With N12, we obtain for Li2Ag2SeTe in P-6m2 a V/N of 20.5 Å3/atom.